Ba2MgIn3 (space group Cm) by PBEsol => θD from elastic constants 198.8 K
TiAg2 (space group P6/mmm) by HSE06 => θD from elastic constants 278.0 K
In2Al2NSb3 (space group P-4m2) by HSE06 => θD from elastic constants 269.4 K
In2Ga2N3Sb (space group Pm) by PBEsol => θD from elastic constants 312.3 K
NbAu3 (space group P4/mmm) by PBEsol => θD from elastic constants 222.3 K
B7P2As3Sb2 (space group R3m) by PBEsol => θD from elastic constants 649.7 K
ZnTiN2 (zinc titanium nitride) (space group I-42d) by PBEsol => θD from elastic constants 501.9 K
Li2BeSnTe4 (space group I-4) by PBEsol => θD from elastic constants 179.0 K
Mg2AsN3 (space group Cmc21) by PET-OMAD-S (machine-learned potential) => θD from elastic constants 607.4 K
CsK3H4 (space group I4/mmm) by PBEsol => θD from elastic constants 238.7 K
MoAlSi (space group Fdd2) by HSE06 => θD from elastic constants 628.5 K
NbW3 (space group P4/mmm) by SOGGA => θD from elastic constants 371.9 K
Rb2Cu2HfS4 (space group C222) by PBEsol => θD from elastic constants 241.0 K
Na2Cu2SnTe4 (space group C2/m) by PBEsol => θD from elastic constants 170.2 K
Ti5Ir (space group Cmmm) by PBEsol => θD from elastic constants 354.6 K
CaCu2 (space group Imma) by HSE06 => θD from elastic constants 283.7 K
RbLi2BiBr6 (space group R-3) by PBEsol => θD from elastic constants 133.0 K
La2S2HF (space group P-6m2) by PBEsol => θD from elastic constants 385.7 K
Zn4SSe2Te (space group Cmmm) by r2SCAN => θD from elastic constants 305.0 K
Hf2SSeTe2 (space group Imm2) by PBEsol => θD from elastic constants 175.4 K
Ca2Na2SeTeF2 (space group P4mm) by HISS => θD from elastic constants 262.8 K
LiVTe2 (space group P63/mmc) by PBEsol => θD from elastic constants 284.2 K
Al5N3As2 (space group Cm) by MACE-MPA-0 (machine-learned potential) (remark: doubtful: it relaxed to a cell whose proportions differ from the given one's by over 8%) => θD from elastic constants 528.0 K
Ta2VCrCo2 (space group C2/m) by HSE06 => θD from elastic constants 420.3 K
InAl6P6As (space group R3m) by revPBE0 => θD from elastic constants 476.7 K
Cs2TiI2Br4 (space group I4/mmm) by PBEsol => θD from elastic constants 115.4 K
K2PbSnAs2 (space group P3m1) by PBEsol => θD from elastic constants 185.3 K
Al4PAsSb2 (space group I-42m) by MACE-MPA-0 (machine-learned potential) => θD from elastic constants 325.3 K
CsK2LiCl4 (space group Cmmm) by HISS+SOC => θD from elastic constants 179.0 K
La10PN (space group P2/m) by r2SCAN => θD from elastic constants 140.0 K
PNO (space group I212121) by PBEsol => θD from elastic constants 622.4 K
Al2B4N5P (space group R3) by PBEsol => θD from elastic constants 1020 K